Calculated properties

β-Ga2O3 (C2/m) with Ta on 4.17% of the Ga sites (1.6×10²¹ cm⁻³), periodic array of neutral dopants, site beside 6 O, at the undoped r2SCAN lattice, no spin-orbit coupling by LAK on r²SCAN geometries (remark: not checked against measurements) → mean energy of the second-lowest majority-spin Ta d level in the conduction band (above the valence band edge) 5.00 eV, bottom of the second-lowest majority-spin Ta d level in the conduction band (above the valence band edge) 4.86 eV, top of the second-lowest majority-spin Ta d level in the conduction band (above the valence band edge) 5.25 eV, filling of the second-lowest majority-spin Ta d level in the conduction band 0.0 %, share on Ta of the second-lowest majority-spin Ta d level in the conduction band 72 %